First-principles data

compound, system, functional, remark, result
"Sn-substituted Si₃Ge (P-4m2, 3.12% of Ge atoms replaced, dopant density 3.8×10²⁰ cm⁻³)", "ordered alloy, periodic array of neutral dopants, at the undoped r2SCAN lattice, no spin-orbit coupling", TASK on r2SCAN geometries, not checked against measurements, "band velocity relative to the undoped band's (corrected for the array's band folding, conduction band, at the level that one electron per dopant would reach) 1; spectral weight kept by the unfolded band (conduction band, at the level that one electron per dopant would reach) 100 %; share of the band on Sn (conduction band, at the level that one electron per dopant would reach) 1.3 %; share of the band on the replaced atom before doping (conduction band, at the level that one electron per dopant would reach) 1.3 %"
"1.85 at.% Si-substituted Ge (Fd-3m, impurity density 8.1×10²⁰ cm⁻³)", "periodic array of neutral dopants, at the undoped r2SCAN lattice, no spin-orbit coupling, conduction band edge taken at L", TASK on r2SCAN geometries, not checked against measurements, "band velocity relative to the undoped band's (corrected for the array's band folding, conduction band, at the level that one electron per dopant would reach) 1; spectral weight kept by the unfolded band (conduction band, at the level that one electron per dopant would reach) 99 %; share of the band on Si (conduction band, at the level that one electron per dopant would reach) 1.9 %; share of the band on the replaced atom before doping (conduction band, at the level that one electron per dopant would reach) 1.9 %"
4H-SiC (P63mc) with Ge on 2.78% of the C sites (1.3×10²¹ cm⁻³), "periodic array of neutral dopants, site beside 4 Si (quasi-cubic), at the undoped r2SCAN lattice, site symmetry 3m, no spin-orbit coupling", r2SCAN, "not checked against measurements; another form is close in energy, and other methods may prefer it", "band velocity relative to the undoped band's (corrected for the array's band folding, conduction band, at the level that one electron per dopant would reach) 0.99; spectral weight kept by the unfolded band (conduction band, at the level that one electron per dopant would reach) 93 %; share of the band on Ge (conduction band, at the level that one electron per dopant would reach) 1.9 %; share of the band on the replaced atom before doping (conduction band, at the level that one electron per dopant would reach) 1.1 %"
4H-SiC (P63mc) doped with 3.8×10²⁰ cm⁻³ Ge (0.781% of the Si sublattice), "periodic array of neutral dopants, site beside 4 C (hexagonal), at the undoped r2SCAN lattice, site symmetry 3m, no spin-orbit coupling", TASK on r2SCAN geometries, "not checked against measurements; another form is close in energy, and other methods may prefer it", "band velocity relative to the undoped band's (corrected for the array's band folding, conduction band, at the level that one electron per dopant would reach) 0.99; spectral weight kept by the unfolded band (conduction band, at the level that one electron per dopant would reach) 100 %; share of the band on Ge (conduction band, at the level that one electron per dopant would reach) 0.4 %; share of the band on the replaced atom before doping (conduction band, at the level that one electron per dopant would reach) 0.6 %"
2H-MoS₂ (P63/mmc) with 12.5% of the Mo atoms replaced by V (2.3×10²¹ cm⁻³), "bulk layered crystal, periodic array of neutral dopants, at the undoped r2SCAN+rVV10 lattice, no spin-orbit coupling", TASK on r2SCAN+rVV10 geometries, not checked against measurements; the band is ill-defined at some k-points, "band velocity relative to the undoped band's (corrected for the array's band folding, at the Fermi surface) 0.99; spectral weight kept by the unfolded band (at the Fermi surface) 75 %; share of the band on V (at the Fermi surface) 5.9 %; share of the band on the replaced atom before doping (at the Fermi surface) 8.0 %"
In₂O₃ in the Ia-3 structure with 1.56% substitution of In by Sn (4.8×10²⁰ cm⁻³), "periodic array of neutral dopants, site beside 6 O, at the undoped r2SCAN lattice, site symmetry -3, no spin-orbit coupling", r2SCAN, "not checked against measurements; another form is close in energy, and other methods may prefer it", "band velocity relative to the undoped band's (corrected for the array's band folding, at the Fermi surface) 1; spectral weight kept by the unfolded band (at the Fermi surface) 99 %; share of the band on Sn (at the Fermi surface) 1.3 %; share of the band on the replaced atom before doping (at the Fermi surface) 0.9 %"
"1.56 at.% Sn-substituted Si (Fd-3m, impurity density 7.7×10²⁰ cm⁻³)", "periodic array of neutral dopants, at the undoped r2SCAN lattice, no spin-orbit coupling", HSE06 on r2SCAN geometries, not checked against measurements, "band velocity relative to the undoped band's (corrected for the array's band folding, conduction band, at the level that one electron per dopant would reach) 1; spectral weight kept by the unfolded band (conduction band, at the level that one electron per dopant would reach) 98 %; share of the band on Sn (conduction band, at the level that one electron per dopant would reach) 2.1 %; share of the band on the replaced atom before doping (conduction band, at the level that one electron per dopant would reach) 1.6 %"
"Se-substituted GaAs (F-43m, 1.56% Se occupancy on the As site, 3.4×10²⁰ cm⁻³)", "periodic array of neutral dopants, at the undoped r2SCAN lattice, no spin-orbit coupling", LAK on r2SCAN geometries, not checked against measurements, "band velocity relative to the undoped band's (corrected for the array's band folding, at the Fermi surface) 0.97; spectral weight kept by the unfolded band (at the Fermi surface) 98 %; share of the band on Se (at the Fermi surface) 4.0 %; share of the band on the replaced atom before doping (at the Fermi surface) 0.6 %"
"F-doped ZnO (P63mc, 2.08% of O sites substituted, 8.8×10²⁰ cm⁻³)", "periodic array of neutral dopants, at the undoped r2SCAN lattice, no spin-orbit coupling", LAK on r2SCAN geometries, not checked against measurements, "band velocity relative to the undoped band's (corrected for the array's band folding, at the Fermi surface) 0.99; spectral weight kept by the unfolded band (at the Fermi surface) 99 %; share of the band on F (at the Fermi surface) 0.7 %; share of the band on the replaced atom before doping (at the Fermi surface) 1.1 %"
β-Ga2O3 (C2/m) with Cl on 2.78% of the O sites (1.6×10²¹ cm⁻³), "periodic array of neutral dopants, site beside 3 Ga (1 of them tetrahedral), at the undoped r2SCAN lattice, site symmetry m, no spin-orbit coupling", HSE06 on r2SCAN geometries, not checked against measurements, "band velocity relative to the undoped band's (corrected for the array's band folding, at the Fermi surface) 1.03; spectral weight kept by the unfolded band (at the Fermi surface) 96 %; share of the band on Cl (at the Fermi surface) 1.5 %; share of the band on the replaced atom before doping (at the Fermi surface) 1.5 %"
In2O3 (Ia-3) with Sc on 6.25% of the In sites (1.9×10²¹ cm⁻³), "periodic array of neutral dopants, site beside 6 O, at the undoped r2SCAN lattice, site symmetry 2, no spin-orbit coupling", HSE06 on r2SCAN geometries, "not checked against measurements; another form is close in energy, and other methods may prefer it", "band velocity relative to the undoped band's (corrected for the array's band folding, conduction band, at the level that one electron per dopant would reach) 0.98; spectral weight kept by the unfolded band (conduction band, at the level that one electron per dopant would reach) 96 %; share of the band on Sc (conduction band, at the level that one electron per dopant would reach) 1.3 %; share of the band on the replaced atom before doping (conduction band, at the level that one electron per dopant would reach) 3.2 %"
"Nb-doped InGaZnO₄ (R3m, 6.25% of Zn sites, 7.7×10²⁰ cm⁻³)", "crystal with Ga and Zn in separate layers, periodic array of neutral dopants, at the undoped r2SCAN lattice, no spin-orbit coupling", TASK on r2SCAN geometries, "not checked against measurements; dopant states pin the Fermi level, so the carrier count is an estimate", "band velocity relative to the undoped band's (corrected for the array's band folding, conduction band, at the level that one electron per dopant would reach) 0.94; spectral weight kept by the unfolded band (conduction band, at the level that one electron per dopant would reach) 87 %; share of the band on Nb (conduction band, at the level that one electron per dopant would reach) 5.9 %; share of the band on the replaced atom before doping (conduction band, at the level that one electron per dopant would reach) 0.5 %"
bulk ZnO (P63mc) in which calcium occupies 6.25% of the zinc positions (impurity density 2.6×10²¹ cm⁻³), "periodic array of neutral dopants, at the undoped r2SCAN lattice, no spin-orbit coupling", TASK on r2SCAN geometries, not checked against measurements, "band velocity relative to the undoped band's (corrected for the array's band folding, conduction band, at the level that one electron per dopant would reach) 1.01; spectral weight kept by the unfolded band (conduction band, at the level that one electron per dopant would reach) 93 %; share of the band on Ca (conduction band, at the level that one electron per dopant would reach) 0.6 %; share of the band on the replaced atom before doping (conduction band, at the level that one electron per dopant would reach) 2.7 %"
"hexagonal SiC (4H, P6₃mc) with 1.0×10²¹ Ga atoms/cm³ occupying 2.08% of the Si positions", "periodic array of neutral dopants, site beside 4 C (hexagonal), at the undoped r2SCAN lattice, site symmetry 3m, no spin-orbit coupling", LAK on r2SCAN geometries, "not checked against measurements; another form is close in energy, and other methods may prefer it", "band velocity relative to the undoped band's (corrected for the array's band folding, at the Fermi surface) 0.88; spectral weight kept by the unfolded band (at the Fermi surface) 82 %; share of the band on Ga (at the Fermi surface) 4.4 %; share of the band on the replaced atom before doping (at the Fermi surface) 0.6 %"
"hexagonal SiC (4H, P6₃mc) with 1.0×10²¹ As atoms/cm³ occupying 2.08% of the Si positions", "periodic array of neutral dopants, site beside 4 C (quasi-cubic), at the undoped r2SCAN lattice, site symmetry 3m, no spin-orbit coupling", TASK on r2SCAN geometries, "not checked against measurements; another form is close in energy, and other methods may prefer it", "band velocity relative to the undoped band's (corrected for the array's band folding, at the Fermi surface) 0.92; spectral weight kept by the unfolded band (at the Fermi surface) 94 %; share of the band on As (at the Fermi surface) 7.0 %; share of the band on the replaced atom before doping (at the Fermi surface) 1.2 %"
In₂O₃ in the Ia-3 structure with 1.56% substitution of In by Ga (4.8×10²⁰ cm⁻³), "periodic array of neutral dopants, site beside 6 O, at the undoped r2SCAN lattice, site symmetry -3, no spin-orbit coupling", LAK on r2SCAN geometries, "not checked against measurements; another form is close in energy, and other methods may prefer it", "band velocity relative to the undoped band's (corrected for the array's band folding, conduction band, at the level that one electron per dopant would reach) 1; spectral weight kept by the unfolded band (conduction band, at the level that one electron per dopant would reach) 100 %; share of the band on Ga (conduction band, at the level that one electron per dopant would reach) 0.7 %; share of the band on the replaced atom before doping (conduction band, at the level that one electron per dopant would reach) 1.0 %"